Computed values

Q: What does PBEsol ΔSCF on r2SCAN+rVV10 geometries give for a Cl atom (in CH3Cl2Si; bonded to Si, and to Al of the surface) of reacted SiMeCl3 (split into CH3Cl2Si (on Al and O) and Cl (on Al)) on bare (0001) surface of α-Al2O3 (0.73 nm⁻² coverage) (remark: its lab check passed, but had no case like this; other products may be lower)?
A: The Cl 2p3/2 XPS peak position on a binding-energy scale zeroed at the adsorbate-free surface's vacuum level and calibrated with one measured line is 205.58 eV.

Task: estimate the PBEsol ΔSCF on r2SCAN+rVV10 geometries result for a Cl atom (bonded to Hf, and to 2 Mo of the surface) of intact adsorbed HfCl4 on clean Mo(110) surface (0.89 nm⁻² coverage) (remark: its lab check passed, but had no case like this).
Answer: Cl 2p3/2 core-level binding energy relative to EF (calibrated against one experimental peak) 199.57 eV

Task: estimate the RPBE ΔSCF on r2SCAN+rVV10 geometries result for a Cl atom (bonded to Mo) of intact adsorbed MoCl5 on bare RuAl(110) surface (1.00 nm⁻² coverage) (remark: its lab check passed, but had no case like this; at best metastable, as a reacted form is lower; a charge-transfer final state, so the main line may lie higher).
Answer: Cl 2p3/2 core-level binding energy relative to EF (calibrated against one experimental peak) 197.13 eV

Task: estimate the PBEsol ΔSCF on r2SCAN+rVV10 geometries result for a Cl atom (in Cl3Si; bonded to Si) of reacted SiCl4 (split into Cl3Si (on Hf and O) and Cl (on Hf)) on hydroxylated monoclinic HfO2(-111), with 2.3 terminal OH and 2.3 bridging OH per nm² (coverage 0.76 per nm²) (remark: its lab check passed, but had no case like this; other products may be lower).
Answer: Cl 2p3/2 XPS peak position on a binding-energy scale zeroed at the adsorbate-free surface's vacuum level and calibrated with one measured line 204.03 eV